Computed values

At the PBE level, ordered Zr$_{0.5}$Ti$_{0.5}$Si (#31) shows a length of lattice vector a of 3.728 Å, a lattice parameter b of 6.772 Å, a cell parameter along the c axis of 5.183 Å, a density ρ of 4.956 g/cc, an average nearest-neighbor distance ⟨d$_{NN}$⟩ of 2.545 Å and a separation of the closest pair of atoms of 2.443 Å.

According to PBEsol, the point defect N$_{\mathrm{C}}$ (site 1 of 2) in 4H-SiC (25% N) has a length of lattice vector a of 3.078 Å, a cell parameter along the c axis of 9.912 Å, a ⟨d$_{NN}$⟩ (dopant site, 4-fold coordination) of 1.884 Å and a change in cell volume per atom of -1.813 %.